CoCuAl₄ (space group P3m1, trigonal)
functional: PBEsol+DMFT
maximum long-time d-shell magnetic moment in the paramagnetic phase: 0.339 μ_B
largest instantaneous d-electron local moment: 1.373 μ_B

rhombohedral perovskite BiAlO₃, Ni at the Bi position, 1 in 8
functional: r2SCAN meta-GGA
a: 5.333 Å
lattice parameter c: 13.25 Å
avg. dopant–NN distance (6 neighbors): 2.200 Å
volume change per atom: -2.271 %

(110) MgZrRhIn surface (space group F-43m, cubic), 11.6 Å film
functional: MS-B86bl
theoretical band gap E_g: 0.00 eV

(100) Hf₂TiGe₂ surface (space group P4/mbm, tetragonal), 10.3 Å film
functional: HSE06 hybrid DFT
remark: doubtful: it includes the strain energy of another functional's geometry
surface energy σ: 2.39 J/m^2

WAs₂ (space group C2/m, monoclinic), Au at the W position, 1 in 12
functional: GGA-PBEsol
substitutional energy: 1.88 eV

Pd₂BiTe₃ (space group P-3m1, trigonal), Se at the Te position, 1 in 18
functional: optB88-vdW
remark: doubtful: it includes the strain energy of another functional's geometry
substitutional energy: 0.08 eV

WVS₄ (space group Cm, monoclinic)
functional: PBEsol+DMFT
theoretical band gap E_g: 0.00 eV

ZrIrAs (space group P-6m2, hexagonal)
functional: PET-MAD-S 1.6 (machine-learned potential)
frequency of the lowest Γ-point optical mode (negative values denote imaginary frequencies): 68.29 cm-1